Computed values

We ran MACE-MPA-0 (machine-learned potential) on Hf<sub>3</sub>Ta<sub>4</sub>C<sub>7</sub> (space group R-3m) and found that its incompressibility is 336 GPa.
When La<sub>2</sub>Nb<sub>2</sub>O<sub>5</sub>S<sub>2</sub> (space group I4/mmm) is calculated with SevenNet-0 (machine-learned potential), the incompressibility is 114 GPa.
When B<sub>2</sub>CS (space group I-42d) is calculated with MACE-MPA-0+D3(BJ) (machine-learned potential), the incompressibility is 204 GPa.
We ran DFT (PBEsol) on Sc4Rh2CoPd (space group R-3m) and found that its incompressibility is 140 GPa.